rhombohedral Ir3Te8 was studied in r²SCAN, where its magnetic moment equals 0.0 μB per atom.

La2SbI2 (P-3m1) was studied in rev-vdW-DF2, where its magnetic moment equals 0.0 μB per atom.

Within r²SCAN, RbBaScGe2O7 (P21/m) is found to have a magnetic moment of 0.0 μB per atom.

LiRhO2 (Fd-3m) was studied in r²SCAN, where its magnetic moment equals 0.0 μB per atom.

Within r²SCAN, ZrOsGe (Pnma) is found to have a magnetic moment of 0.0 μB per atom.

HfCoP (Pnma) was studied in PBEsol, where its magnetic moment equals 0.0 μB per atom.

LaThPbSb (R3m) was studied in r²SCAN, where its magnetic moment equals 0.0 μB per atom.

Within r²SCAN, HfOsPt2 (P-3m1) is found to have a magnetic moment of 0.0 μB per atom.

Within r2SCAN+rVV10, YbC2 (I4/mmm) (remark: the magnetic order is undecided) is found to have a magnetic moment of 0.0 μB per atom.

Within r²SCAN, Zr2Ga6H (Amm2) is found to have a magnetic moment of 0.0 μB per atom.

Within r²SCAN, CaNi2Zn3 (P6/mmm) is found to have a magnetic moment of 0.0 μB per atom.

B2 CoBe was studied in PBE, where its magnetic moment equals 0.2 μB per atom.

Within r²SCAN, SrIr2 (Fd-3m) is found to have a magnetic moment of 0.2 μB per atom.

Within r2SCAN+D4, ZnW2S7 (C2) is found to have a magnetic moment of 0.0 μB per atom.

Within r²SCAN, CsCl-type neptunium arsenide (Pm-3m) is found to have a magnetic moment of 2.0 μB per atom.

Fe8Hg2Al3B8 (Immm) was studied in r²SCAN (remark: the magnetic order is undecided), where its magnetic moment equals 0.6 μB per atom.